First-principles data

With SCAN, we obtain for In4P3Te (#221) a mean density of states in a window of roughly ±0.4 eV centred on EF of 0.350 states/eV per atom.